Simulation summary

HfGe<sub>2</sub>SiO<sub>8</sub> (P3)
functional: HSE06@PBE
calculated band gap E<sub>g</sub>: 5.4 eV

HfZrSnS<sub>6</sub> (P3m1), +0.75% biaxial strain in the (0001) plane
functional: PBE+D3(BJ)
strain energy E<sub>s</sub>: 1.145 meV/atom
average in-plane stress (σ<sub>xx</sub> + σ<sub>yy</sub>)/2 (tensile > 0): 1.179 GPa

ordered Hf<sub>0.25</sub>Zr<sub>0.75</sub>Se<sub>2</sub> (C222)
functional: MACE-MPA-0 (machine-learned potential)
average volume per atom: 28 Å^3/atom

SnSTe, two-dimensional crystal, -0.5% biaxial strain in its plane
functional: SevenNet-0 (machine-learned potential)
strain energy E<sub>s</sub>: 0.109 meV/atom
average in-plane stress σ<sub>2D</sub> (+ tensile, − compressive): -0.234 N/m

Ti<sub>3</sub>SiSe<sub>8</sub> (C2/m), -0.8% biaxial strain in the (100) plane
functional: GFN1-xTB (tight binding)
DOS near E<sub>F</sub> (about ±0.4 eV): 1.124 states/eV per atom
strain energy E<sub>s</sub>: 0.653 meV/atom
average in-plane stress (σ<sub>xx</sub> + σ<sub>yy</sub>)/2 (tensile > 0): -1.264 GPa

YGe<sub>2</sub>TaO<sub>6</sub> (Fm-3m), on the lattice of ScGe2TaO6
functional: mBJ
m<sub>e</sub>*: 0.34 m_0

Ge<sub>3</sub>C (Cm)
functional: LDA
DOS near E<sub>F</sub> (about ±0.2 eV): 0.101 states/eV per atom

ordered Mg<sub>0.5</sub>Zn<sub>0.5</sub>S<sub>0.5</sub>Se<sub>0.5</sub> (P3m1), +1.6% uniaxial strain along [0001], other dimensions held
functional: GGA-PBEsol
remark: without LO-TO splitting
highest-frequency Γ mode without LO–TO splitting: 345 cm-1